Calculated properties

r2SCAN meta-GGA predicts that Mo-site Mg in the (112)[1-10] symmetric tilt GB of MoSi2 (C11b) (with 2.44 solute atoms per square nanometre) has a shortest Mg–Si interatomic distance of 2.69 Å, a Bader charge q_B of the Mg impurity of 1.63 e and a change in grain boundary normal expansion with respect to the clean boundary of 0.20 Å.